DFT results

## Li₅YS₄ in #12, temperature: 300
r2SCAN+rVV10 results
r2SCAN Boltzmann-transport lattice thermal conductivity κ_l along the best-conducting direction at 300 K: 2.38 W m⁻¹ K⁻¹
average LTC at 300 K excluding isotope scattering, from r2SCAN Boltzmann transport calculations: 2.07 W m⁻¹ K⁻¹
four-phonon contribution to the total scattering rate of heat-carrying phonons at 300 K (BTE, r2SCAN): 18.8 %
κ-weighted median phonon MFP (r2SCAN, BTE, 300 K): 15.5 nm
lattice thermal conductivity κ_a at 300 K from r2SCAN BTE calculations: 1.83 W m⁻¹ K⁻¹
κ_ph(300 K) parallel to b from the Peierls–Boltzmann equation at the r²SCAN level: 2.38 W m⁻¹ K⁻¹

## MnAl₂Si(001) in #136, non-spin-polarized
DFT (r2SCAN) results
remark: may be polar
surface energy: 1.97 J/m²

## Er₃Ni₃Cu in #63
DFT (r2SCAN) results
unscreened plasma frequency ω_p from the r²SCAN functional: 3.14 eV
line resistivity at 8 nm linewidth and 300 K (square cross-section, r2SCAN): 29.3 uOhm cm
Ziman resistivity ρ_e-ph at T = 77 K (r²SCAN): 9.20 uOhm cm
Drude relaxation time at 300 K (r2SCAN): 10.7 fs
r2SCAN relative temperature coefficient of the electron-phonon resistivity, d(ln ρ)/dT, at 300 K: 0.347 % per K
ratio of the largest to the smallest principal resistivity calculated with r2SCAN: 4.45

## ScInS₃ in #36, temperature: 300, mass of: In, mass: 45.0
Boltzmann equation in r2SCAN+rVV10, with In's mass set to 45 results
orientation-averaged phonon thermal conductivity at 300 K from the Boltzmann transport equation using r²SCAN and a modified mass for one element: 5.52 W m⁻¹ K⁻¹
r2SCAN Boltzmann-transport lattice thermal conductivity κ_l along the best-conducting direction at 300 K after mass substitution on one element: 8.60 W m⁻¹ K⁻¹
r2SCAN BTE phonon thermal conductivity κ_ph in the direction of poorest heat conduction at 300 K, with one element assigned a different mass: 1.41 W m⁻¹ K⁻¹
r2SCAN-BTE phonon thermal conductivity anisotropy factor (highest/lowest direction) at 300 K after changing the atomic mass of one element: 6.09
isotopically pure average lattice thermal conductivity at 300 K (r2SCAN, BTE, one element's mass changed): 5.54 W m⁻¹ K⁻¹
r²SCAN BTE mode-averaged phonon linewidth normalized by frequency at 300 K with mass substitution on one element: 1.70 %